Computed values

Formula	Space group	Method	Result
Mn2BaO4	P21/m	r2SCAN+U	electric field gradient (EFG) Vzz at barium nuclei -18.3 ×10²¹ V/m²; Ba-site field-gradient asymmetry parameter 0.33; magnitude of e²qQ/h at the Ba site 105 MHz; highest nuclear quadrupole resonance frequency of barium 53.3 MHz
Rb3K4LiCl8	C2/m	r2SCAN+rVV10	E above hull 57 meV per atom; cohesive energy of the solid 3.35 eV per atom; volumetric mass density 2.37 g cm⁻³